Computed values

1. Sc3Ag3Te4Se2 in C2/m: PBE0 (remark: doubtful: it includes the strain energy of another functional's geometry) energy relative to the composition-weighted average of ScAgTe2 and ScAgSe2 in their P-3m1 forms 5.562 meV/atom